Computed values

Formula	Symmetry	Case	Theory	⁶⁷Zn electric quadrupole coupling e²qQ/h [MHz]	Atomic spin population (Voronoi partitioning) [electrons]
wurtzite ZnO	P63mc	N on O's site next to interstitial Zn, charge +2, spin 1/2, about C1 symmetry, nucleus: Zn with 3 O at 1.91 to 2.00 Å and 1 N at 2.20 Å, 2.2 Å from the atom with the most spin	PBEsol on HSE06 geometries	24.6	0.025
InGaZnO4	P2/m	Zn on Ga's site next to interstitial H, Ga and Zn ordered in rows, charge +1, spin 1/2, about C1 symmetry, nucleus: Zn with 4 O at 1.93 to 1.99 Å, 2.48 Å from the atom with the most spin	DD-PBE0 on HSE06 geometries	-7.33	0.013